First-principles data

Within LAK on r2SCAN geometries, a Ga atom (bonded to 4 O at 1.81 to 1.86 Å) in gallium zinc oxide (amorphous, 5 Ga per 1 Zn) (sample 2, generated by quenching, no defect introduced) (remark: such values missed their lab check; a learned potential made the glass) is found to have a ⁷¹Ga QCC (C_Q) of -16.6 MHz.

gaseous Ru(NMe2)2 (name: bis(dimethylamido)ruthenium) was studied in PBE0-D3(BJ)//ωB97X-D3(BJ), where its electronic spin-state splitting E_quintet − E_triplet equals 0.23 eV.

Within optB88-vdW//rev-vdW-DF2, the reaction MoO(OH)Br2* → MoOBr2* + OH* on Si-terminated Mo3Si(110) (remark: the same calculation in rev-vdW-DF2 missed its lab check) is found to have an energy barrier for the surface reaction from the adsorbed initial state of 0.33 eV.

the aqueous conversion of [WO2(C3H3O4)(OH)(H2O)] (distorted octahedral, singlet, ligand bound by 2 carboxyl O, protonated at carboxyl O) to [WO(C3H3O4)(OH)3(H2O)] (octahedral, singlet, ligand bound by 1 carboxyl O, protonated at carboxyl O) (balanced by liquid water; ligand, in any protonation state: malonate) was studied in PBE0-D3(BJ)/SMD//B3LYP-D4 with no outer waters (remark: not checked against measurements), where its standard Gibbs energy change (ΔG°, 25 °C) equals 7.5 kJ/mol.

Within PBE0-D3(BJ)//ωB97X-D3(BJ), MoClBr₃ → MoBr₃ + Cl (gas phase) (remark: not checked against measurements) is found to have a bond dissociation energy D_0 of 3.47 eV.

I atom transfer from adsorbed WI₂ to the Si-terminated (112) surface of tetragonal WSi₂, leaving WI* was studied in harmonic transition-state theory on RPBE//rev-vdW-DF2, where its log₁₀ of the forward rate constant kf (s⁻¹) at 200 °C equals 9.9, its log₁₀ of the forward rate constant kf (s⁻¹) at 300 °C equals 10.4, its log₁₀ of the forward rate constant kf (s⁻¹) at 400 °C equals 10.7 and its log10 of the reverse reaction rate per site in s⁻¹ at unit coverages and 300 °C equals 8.0.

Within GGA-PBEsol, monoclinic (P21/c) ZrO2 with Al on 12.5% of the cation sites and compensating vacancies on 3.12% of the O sites, with the dopants filling adjacent cation planes in turn, normal to the polar phase's a axis (stress-free, Zr28Al4O62 cell) (remark: not checked against measurements) is found to have a shortest pseudocubic lattice parameter of 5.117 Å, a middle pseudocubic lattice parameter of 5.147 Å and a longest pseudocubic lattice parameter of 5.245 Å.

Within ωB97M-V/SMD//B3LYP-D4, H₃PO₄-mediated aqueous Si–N bond hydrolysis in the Si(OSiH₃)₂(OH)-NHSiH₃ cluster model of SiO_xN_y (with 3 extra explicit water molecules and 1 M etchant, via an associative route) (remark: this method missed its lab check) is found to have an E_elec(RC) rel. to isolated reactants of -29.2 kJ/mol, an electronic energy of TS1 (Si–O bond formation) relative to the isolated reactants of -21.3 kJ/mol, a ΔEel (separated reactants → INT1 adduct) of -42.6 kJ/mol, an electronic energy ΔE of the second TS (transfer of H) measured from the separated reactants of -33.9 kJ/mol, an Eel(INT2, adduct) − Eel(separated reactants) of -54.8 kJ/mol and an electronic energy change from the separated reactants to transition state 3 (Si-N bond dissociation) of -43.9 kJ/mol.